MgNd2Ni2 [P4/mbm], (1 0 0) face, 3.7 Å film
functional: DFT (PBEsol)
total magnetic moment per atom: 1.44 μ_B/atom